HSE12 run on trigonal In8N5As3 (space group P3m1), neutral vacant In site (site 4 of 8), supercell size: 48 atoms finished: density of electronic states g(E) within roughly 0.4 eV on either side of the Fermi level = 0.101 states/eV per atom
BEEF-vdW run on ZnIr4Fe, film, in (110) orientation,, thickness ≈ 8 Å, Co substituted for the outermost Fe finished: net magnetization = 0.32 Bohr magnetons per atom
DFT-HSE06 run on orthorhombic TiWC2 (space group Pmm2), neutral vacant C site (next to 4 Ti and 2 W), supercell size: 32 atoms finished: density of electronic states g(E) within roughly 0.4 eV on either side of the Fermi level = 0.525 states/eV per atom
DFT-r2SCAN run on monoclinic HgK2SeTe (100) (space group P2_1/m), 15.9 Å thick film finished: EA = 2.74 eV
DFT-PBEsol run on monoclinic CdSbP (space group C2) finished: lowest ω_opt(Γ) (< 0 if imaginary) = 45.27 cm-1
r2SCAN+rVV10 run on monoclinic Bi3ScO6 (space group P2_1/c), neutral vacant Sc site, supercell size: 40 atoms finished: calculated largest energy gap near the Fermi level = 1.101 eV, calculated E_gap (HOMO-LUMO) = 0.320 eV
SevenNet-l3i5 (machine-learned potential) run on orthorhombic Pd3Pt4 (space group Immm), neutral vacant Pd site (next to 6 Pd and 6 Pt), 35-atom supercell, Pd-rich conditions finished: formation enthalpy = 0.92 eV
HSEsol run on hexagonal ZnIrLa (11-20) (space group P-6m2), 10.8 Å thick film finished: calculated electronic band gap = 0.00 eV
optPBE-vdW run on rhombohedral AgAu2PdCa4 (space group R-3m) (remark: doubtful: it includes the strain energy of another functional's geometry) finished: E_form = -0.73 eV/atom
DFT-HSE06 run on SrPb2Se3 (space group Immm) finished: density = 6.833 g/cc, avg. NN distance rNN = 3.098 Å, avg. distance from Se to its 6 NNs = 3.105 Å
MGGAC run on monoclinic Cd2PbSeTe2 (010) (space group Cm), 11.3 Å thick film finished: EA = 3.47 eV
DFT-PBEsol run on tetragonal Al4CuMn3 (space group P4/mmm), Cd substituting for Mn (site 2 of 2), substituted fraction x = 1/12 finished: substitutional energy = 1.48 eV
PBEsol+DMFT run on trigonal Co2Ir (space group P-3m1) (remark: not the ground state) finished: long-time d-shell moment in the paramagnet (maximum over sites) = 0.889 μ_B, largest instantaneous d-shell magnetic moment = 1.666 μ_B
DFT-HSE06 run on hexagonal SnPtMg2 (space group P6_3/mmc) finished: calculated electronic band gap = 0.00 eV
DFT-PBEsol run on tetragonal Tl6SI4 (space group P4/mnc), neutral vacant Tl site (site 2 of 2), supercell size: 44 atoms finished: calculated largest energy gap near the Fermi level = 1.356 eV, calculated E_gap (HOMO-LUMO) = 0.000 eV; vs experiment: undoped Tl6SI4 (P4/mnc): band gap = 2.04 eV (direct)
DFT-PBEsol run on orthorhombic SnIn5Au3 (010) (space group Imm2), 13.9 Å thick film finished: workfunction = 4.26 eV